DFT results

We ran DFT-PBEsol on Al_4 cluster on the clean GaAs(110) surface (putative global minimum, unreacted with the surface) (remark: the same calculation in r2SCAN+rVV10 missed its lab check; the flat form isn't level) and found that its binding energy per atom against isolated adatoms (positive if bound) is 0.54 eV, its energy per atom relative to the bulk metal is 0.75 eV, its binding energy per atom against free atoms (positive if bound) is 3.06 eV and its energy to split into adsorbed clusters of 2 and 2 atoms is 1.26 eV.
When a 6-atom Co cluster on Si(111), with one CH3 on each top Si atom (lowest form found, unreacted with the surface) is calculated with HSE06+D3(BJ)//r2SCAN+rVV10 (remark: the same calculation in r2SCAN+rVV10 missed its lab check; an atom lies within the surface; includes the cost of raising sunken adatoms to the surface; a larger cell may hold a lower, longer shape; rests on an intact structure that is metastable against reacting with the surface), the binding energy per atom against isolated adatoms (positive if bound) is -0.30 eV.